DFT results

| Compound | Space group | System | Functional | Vacuum work function [eV] | observed |
|---|---|---|---|---|---|
| FeRhSb₆(101̄) surface | C2/m, monoclinic | - | r²SCAN+rVV10 | 4.67 | - |
| Ta2NiGe | P21/m | (100) surface, no spin | r2SCAN | 4.61 | - |
| Mg4Hg3Sn | P4/mmm | (111) surface | r2SCAN | 4.02 | - |
| μ-Nb₆Fe₇(011̄2) surface | - | - | r2SCAN | 4.16 | - |
| UCoGa₅(112) surface | P4/mmm, tetragonal | - | r2SCAN | 4.03 | - |
| La₂Pd₂Al(100) surface | C2/c, monoclinic | - | r2SCAN | 2.52 | - |
| AlB2-type lutetium diboride(0001) surface | - | - | r2SCAN | 3.34 | - |
| AgAu5Al | P4/mmm | (112) surface | r2SCAN | 4.90 | - |
| Sc5Pb3 | P63/mcm | (11-22) surface | r2SCAN | 3.76 | - |
| LaInO(100) surface | P4/nmm, tetragonal | - | r2SCAN | 2.35 | - |
| PrMgGe(111) surface | P4/nmm, tetragonal | - | r2SCAN | 3.74 | - |
| hcp titanium(101̄0) surface | - | - | r2SCAN | 3.87 | Ti (P63/mmc): work function = 4.16 eV (mean of literature values) |
| NbSi(110) surface | Pnma, orthorhombic | - | r2SCAN | 4.11 | - |
| Sr2Au3Zn5 | Ibam | (211) surface | r2SCAN | 3.53 | - |
| Bi₃Sb(0001) surface | R3̄m, rhombohedral | - | r²SCAN+rVV10 | 4.14 | - |
| Hf2GeN | P63/mmc | (10-12) surface | PBEsol | 3.91 | - |
| NbPt₃(100) surface | Pmmn, orthorhombic | - | PBEsol | 5.14 | - |
| VCoAl(010) surface | Cmcm, orthorhombic | spin-restricted | PBEsol | 4.87 | - |
| ZrNbTe₄(100) surface | C2/m, monoclinic | - | r²SCAN+D4 | 4.80 | - |
| α-W2C | P-3m1 | (01-11) surface | r2SCAN | 4.55 | W2C (phase not stated): work function = 4.58 eV (thermionic emission) |
| B1 yttrium bismuthide(100) surface | - | - | PBEsol | 4.04 | - |
| La4Zn2N | C2/m | (20-1) surface | r2SCAN | 2.75 | - |
| Zr₅Ge₄(101̄0) surface | P6₃/mcm, hexagonal | - | r2SCAN | 4.39 | - |
| Re2Al | I4/mmm | (107) surface | RPBE | 4.16 | - |